Computed values

Li3SrNb4O12 (Im-3), N substituting for O, 1 in 24 by r2SCAN+D3(BJ)-ATM → N(E) within ~0.4 eV of E_F 0.111 states/eV per atom